DFT results

AlLiSi(100) surface (space group F-43m), LiAl termination above Si, from the bulk band edges; HSE06; ionization energy: 3.5 eV